{"formula": "Mg8Sb", "sg": "I4/mmm", "xc": "r²SCAN", "reflectivity (450 nm) [%]": 78, "reflectivity (550 nm) [%]": 81, "reflectivity (633 nm) [%]": 83, "reflectivity (650 nm) [%]": 84}
{"formula": "Sr2Ni4Sb3As", "sg": "P-4m2", "xc": "r²SCAN", "reflectivity (450 nm) [%]": 30, "reflectivity (550 nm) [%]": 38, "reflectivity (633 nm) [%]": 49, "reflectivity (650 nm) [%]": 50}
{"formula": "TiRu3Ga2", "sg": "P4/mmm", "xc": "r²SCAN", "reflectivity (450 nm) [%]": 52, "reflectivity (550 nm) [%]": 48, "reflectivity (633 nm) [%]": 42, "reflectivity (650 nm) [%]": 42}
{"formula": "CsK2CeBr8", "sg": "P2/m", "xc": "r²SCAN+rVV10", "reflectivity (450 nm) [%]": 7, "reflectivity (550 nm) [%]": 12, "reflectivity (633 nm) [%]": 17, "reflectivity (650 nm) [%]": 16}